1. K₂MnI₅Br (I4mm): r²SCAN electronic DOS in a window of about ±0.2 eV centered on the Fermi energy 0.346 states/eV per atom, spin polarisation in the vicinity of the Fermi level 31.80 %, maximum spin magnetic moment on a single atom 3.628 μ_B
2. Ba2Ag2SeTeF2 (P4mm), +3% biaxial strain in the (100) plane: DD-RSH-CAM computed Eg 2.54 eV